Calculated properties

Boltzmann equation in r2SCAN+rVV10 run on SrIr2As2 (P3221), temperature: 300 finished: lattice thermal conductivity (κ_xx + κ_yy + κ_zz)/3 at 300 K (r2SCAN, BTE) = 2.80 W m-1 K-1, lattice thermal conductivity along the least conductive direction at 300 K (BTE, r2SCAN) = 2.14 W m-1 K-1, κ_ph anisotropy ratio (max/min, 300 K, r2SCAN-BTE) = 1.93, mean relative spectral width of the phonon modes at 300 K from Boltzmann transport theory at the r²SCAN level = 1.25 %, relative coherence contribution to the lattice thermal conductivity at 300 K (BTE, r2SCAN) = 4.60 %
Boltzmann equation in r2SCAN run on Y4N2Te3 (Pnnm), temperature: 300 finished: lattice thermal conductivity (κ_xx + κ_yy + κ_zz)/3 at 300 K (r2SCAN, BTE) = 2.59 W m-1 K-1, lattice thermal conductivity along the least conductive direction at 300 K (BTE, r2SCAN) = 1.99 W m-1 K-1, κ_ph anisotropy ratio (max/min, 300 K, r2SCAN-BTE) = 1.89, mean relative spectral width of the phonon modes at 300 K from Boltzmann transport theory at the r²SCAN level = 2.00 %, relative coherence contribution to the lattice thermal conductivity at 300 K (BTE, r2SCAN) = 6.00 %
Boltzmann equation in r2SCAN run on Bi2O3 (Pbcn), temperature: 300 finished: lattice thermal conductivity (κ_xx + κ_yy + κ_zz)/3 at 300 K (r2SCAN, BTE) = 2.55 W m-1 K-1, lattice thermal conductivity along the least conductive direction at 300 K (BTE, r2SCAN) = 1.40 W m-1 K-1, κ_ph anisotropy ratio (max/min, 300 K, r2SCAN-BTE) = 2.33, mean relative spectral width of the phonon modes at 300 K from Boltzmann transport theory at the r²SCAN level = 3.51 %, relative coherence contribution to the lattice thermal conductivity at 300 K (BTE, r2SCAN) = 12.72 %
Boltzmann equation in r2SCAN run on Cd2TeS (Pmc21), temperature: 300 finished: lattice thermal conductivity (κ_xx + κ_yy + κ_zz)/3 at 300 K (r2SCAN, BTE) = 3.25 W m-1 K-1, lattice thermal conductivity along the least conductive direction at 300 K (BTE, r2SCAN) = 2.91 W m-1 K-1, κ_ph anisotropy ratio (max/min, 300 K, r2SCAN-BTE) = 1.23, mean relative spectral width of the phonon modes at 300 K from Boltzmann transport theory at the r²SCAN level = 2.01 %, relative coherence contribution to the lattice thermal conductivity at 300 K (BTE, r2SCAN) = 3.10 %